Calculated properties

Within r²SCAN+U, LaY3Ti4O12 [Pm, No. 6] is found to have an electron density of states mass of 2.1 m_e, an effective density of conduction states at 300 K of 7.6e+19 per cm³, a distance to the next conduction band of its spin of 0.14 eV, a distance to the conduction bottom of the other spin of 0.46 eV, a hole mass of 15 m_e and a hole density of states mass of 9.8 m_e. Ba2SrS3 [Immm, No. 71] was studied in HSE, where its calculated least direct gap equals 3.34 eV and its calculated band gap with spin-orbit coupling equals 3.14 eV. Within r²SCAN, NbVGeC [P-3m1, No. 164] is found to have a plasma frequency of 4.30 eV, a rms Fermi velocity of 4.23 ×10⁵ m/s, a resistivity times mean free path of 13.3 ×10⁻¹⁶ Ω m², a lowest plasma frequency of 3.72 eV, a highest plasma frequency of 4.56 eV and a resistivity times mean free path along best axis of 11.9 ×10⁻¹⁶ Ω m². SbTe [P-3m1, No. 164] was studied in r²SCAN+rVV10, where its electrons per atom (filled shells, Sb 5s) equals 1.9, its band centre from the Fermi level (filled shells, Sb 5s) equals -9.40 eV, its electrons per atom (filled shells, Sb 5p) equals 2.9, its band centre from the Fermi level (filled shells, Sb 5p) equals -3.95 eV, its electrons per atom (filled shells, Te 5s) equals 1.9 and its band centre from the Fermi level (filled shells, Te 5s) equals -11.70 eV. Tl2AuInBr6 [P1, No. 1] was studied in r²SCAN+rVV10, where its volume equals 30.9 Å³/atom. Ni6Be5B [Cmmm] was studied in r²SCAN, where its field gradient Vzz (B) equals -0.09 ×10²¹ V/m², its field gradient's asymmetry (B) equals 0.31, its quadrupole coupling size (B) equals 0.090 MHz and its highest NQR line (B) equals 0.046 MHz. Ba2RhSbO6 [Fm-3m] was studied in HSE, where its calculated band gap equals 1.12 eV. Within r²SCAN, MgIn2TiO6 [R3, No. 146] is found to have an energy above hull of 54 meV/atom, a cohesive energy of 5.32 eV/atom and a density of 5.80 g/cm³. Within r²SCAN+U, RbYPuCl6 [P-31c] is found to have a magnetic moment of 0.67 μB/atom. Within HSE, SrCu3O4 [P4/mmm, No. 123] is found to have a sizes of the largest moments within atomic spheres (Cu) of 0.72 μB. Within r²SCAN, Y2Se2S [Cmcm, No. 63] is found to have a hole mass (along c) of 0.32 m_e, a hole mass (along b) of 1.1 m_e and a hole mass (along a) of 1.1 m_e. ScPd2Pt5 [I4/mmm, No. 139] was studied in r²SCAN, where its mean Bader charge (Sc) equals 1.72 e, its mean Bader charge (Pd) equals 0.08 e and its mean Bader charge (Pt) equals -0.38 e. VSeCl [C2/m, No. 12] was studied in r²SCAN+rVV10, where its electron mass within layers equals 2.8 m_e, its electron density of states mass equals 3.4 m_e, its effective density of conduction states at 300 K equals 1.6e+20 per cm³, its distance to the next conduction band of its spin equals 0.06 eV, its distance to the conduction bottom of the other spin equals 0.55 eV and its hole mass equals 4.0 m_e. Within r²SCAN, BaSr2In2 [P4/mbm, No. 127] is found to have a plasma frequency of 2.94 eV, a rms Fermi velocity of 4.67 ×10⁵ m/s, a resistivity times mean free path of 30.1 ×10⁻¹⁶ Ω m², a lowest plasma frequency of 2.16 eV, a highest plasma frequency of 4.07 eV and a resistivity times mean free path along best axis of 18.5 ×10⁻¹⁶ Ω m². Ta3Mo3N4 [P4mm] was studied in r²SCAN, where its interband ε2 (0.5 eV) equals 33, its interband ε2 (0.75 eV) equals 27, its interband ε2 (1 eV) equals 27, its interband ε2 (1.25 eV) equals 24, its interband ε2 (1.5 eV) equals 23 and its interband ε2 (2 eV) equals 17. Na2CaUF8 [I-4m2, No. 119] was studied in r²SCAN+U shifted to the HSE06 gap, where its refractive index at 589 nm (across c) equals 1.49 and its refractive index at 589 nm (along c) equals 1.50. Hf2Au2Al [Cmmm, No. 65] was studied in r²SCAN, where its electrons per atom (filled shells, Hf 5d) equals 3.1, its band centre from the Fermi level (filled shells, Hf 5d) equals -2.30 eV, its electrons per atom (filled shells, Au 5d) equals 9.5, its band centre from the Fermi level (filled shells, Au 5d) equals -5.47 eV, its electrons per atom (filled shells, Al 3p) equals 2.5 and its band centre from the Fermi level (filled shells, Al 3p) equals -3.14 eV. Within r²SCAN, ZnInGa2 [P4/mmm, No. 123] is found to have a colour CIELAB (L*) of 97, a colour CIELAB (a*) of 0.00, a colour CIELAB (b*) of 0.00 and a colour CIELAB (C*) of 0.00. Within r²SCAN, Ta4Nb3W2 [C2/m, No. 12] is found to have a plasma frequency of 6.97 eV, a rms Fermi velocity of 5.63 ×10⁵ m/s, a resistivity times mean free path of 6.06 ×10⁻¹⁶ Ω m², a lowest plasma frequency of 6.35 eV, a highest plasma frequency of 7.91 eV and a resistivity times mean free path along best axis of 4.57 ×10⁻¹⁶ Ω m². Ba3Ti2VO8 [P-3m1, No. 164] was studied in r²SCAN+U, where its electrons per atom (filled shells, Ba 5p) equals 5.9, its band centre from the valence band top (filled shells, Ba 5p) equals -13.11 eV, its electrons per atom (filled shells, Ti 3d) equals 2.1, its band centre from the valence band top (filled shells, Ti 3d) equals -4.81 eV, its electrons per atom (filled shells, V 3d) equals 3.4 and its band centre from the valence band top (filled shells, V 3d) equals -1.14 eV. CsVP2S7 [C2, No. 5] was studied in r²SCAN shifted to the HSE06 gap, where its refractive index at 589 nm (along c) equals 2.09, its refractive index at 589 nm (along b) equals 2.27 and its refractive index at 589 nm (perpendicular to the bc plane) equals 2.33. NiFePa2O8 [I-4, No. 82] was studied in r²SCAN+U, where its electron effective mass equals 17.00 m_e. Within r²SCAN+U+rVV10, K3AgCo2Cl8 [P-3m1, No. 164] is found to have a hole mass (in the ab plane) of 2.0 m_e. Lu4Sc2C3S3 [C2/c, No. 15] was studied in HSE, where its calculated least direct gap equals 1.09 eV, its calculated band gap with spin-orbit coupling equals 0.45 eV and its calculated least direct gap with spin-orbit coupling equals 1.08 eV.